{"formula": "wurtzite Al0.67Sc0.33N with Si on 2.08% of the cation sites and C on 2.08% of the anion sites", "case": "stress-free, one quasi-random Al31Sc16SiCN47 cell, lowest unconstrained path found for polarization reversal in 48 formula units", "xc": "r2SCAN+rVV10", "remark": "not checked against measurements", "energy barrier for polarization reversal [meV per formula unit]": 58.7}
{"formula": "Mg/Hf co-substituted wurtzite AlN with cation-site fractions of 8.33% Mg and 8.33% Hf", "case": "uniform switching path through layered-hexagonal, (0001) film, ε_biax = -3%, one quasirandom Al40Mg4Hf4N48 cell", "xc": "HSE06 on r2SCAN+rVV10 geometries", "remark": "not checked against measurements", "energy barrier for polarization reversal [meV per formula unit]": 557.1}
{"formula": "polar orthorhombic HfO2 (space group 29) with cation-site Y at 12.5% and compensating O vacancies on 3.12% of the O sublattice", "case": "(111) thin film, in-plane biaxial strain 0%, one Hf28Y4O62 quasirandom supercell, homogeneous ferroelectric switching along the polar/spacer layer-exchange path", "xc": "HSE06 on r2SCAN+rVV10 geometries", "remark": "not checked against measurements", "energy barrier for polarization reversal [meV per formula unit]": 48.2}
{"formula": "wurtzite BeO alloyed with Mg at 16.7% of the cation sites", "case": "zero stress, one Be40Mg8O48 SQS supercell, best unconstrained minimum-energy path found for switching 48 f.u.", "xc": "r2SCAN+rVV10", "remark": "not checked against measurements", "energy barrier for polarization reversal [meV per formula unit]": 43.0}
{"formula": "polar orthorhombic HfO2 (space group 29) with cation-site Sc at 6.25% and compensating O vacancies on 1.56% of the O sublattice", "case": "(111) film, -2% biaxial strain, Hf30Sc2O63 SQS cell, homogeneous polarization switching via Pbcm with O crossing the cation planes", "xc": "DFT-r2SCAN", "remark": "not checked against measurements", "energy barrier for polarization reversal [meV per formula unit]": 163.1, "energy difference between the reversed and initial states at fixed dopant positions [meV per formula unit]": 7.5, "c-axis spontaneous polarization, half the polarization change on switching [μC/cm²]": 67.5}
{"formula": "polar orthorhombic HfO2 (space group 29) with cation-site Y at 6.25% and compensating O vacancies on 1.56% of the O sublattice", "case": "(111) film, +3% biaxial strain, Hf30Y2O63 SQS cell, homogeneous polarization switching via the tetragonal phase", "xc": "DFT (LDA)", "remark": "not checked against measurements; the tetragonal structure is no minimum here, so the path may pass by others", "energy barrier for polarization reversal [meV per formula unit]": 32.8, "energy difference between the reversed and initial states at fixed dopant positions [meV per formula unit]": 11.7, "c-axis spontaneous polarization, half the polarization change on switching [μC/cm²]": 43.0}
{"formula": "polar orthorhombic HfO2 (space group 29) with cation-site Ca at 6.25% and compensating O vacancies on 3.12% of the O sublattice", "case": "(001) film, +2% biaxial strain, Hf30Ca2O62 SQS cell, homogeneous polarization switching via the tetragonal phase", "xc": "HSE06 on r2SCAN+rVV10 geometries", "remark": "not checked against measurements", "energy barrier for polarization reversal [meV per formula unit]": 49.4}
{"formula": "polar orthorhombic (Pca21) ZrO2 with Ce on 12.5% of the cation sites", "case": "(001) film at -2% biaxial strain, one quasi-random Zr28Ce4O64 cell, uniform polarization reversal with the polar and spacer layers swapping roles", "xc": "DFT-r2SCAN", "remark": "not checked against measurements", "energy barrier for polarization reversal [meV per formula unit]": 25.6, "energy difference between the reversed and initial states at fixed dopant positions [meV per formula unit]": 6.6, "c-axis spontaneous polarization, half the polarization change on switching [μC/cm²]": 51.7}